Calculations on C at the Σ13(431)[1̄11] symmetric tilt GB in bcc W (solute coverage 0.98 atoms/nm²) with DFT (r2SCAN) (remark: this method missed its lab check) yield a segregation energy from its most stable site in bulk W (negative if bound) (most stable site) of -2.33 eV.